HSE06 predicts that Mg2Hg3Se5 (#119) has an onset of strong absorption (10 per μm) of 2.462 eV, a reflectance at 589 nm of 23.36 %, a refractive index at 589 nm of 2.794, an extinction coefficient at 589 nm of 0.434, a refractive index at 193 nm of 2.586 and an extinction coefficient at 193 nm of 1.323.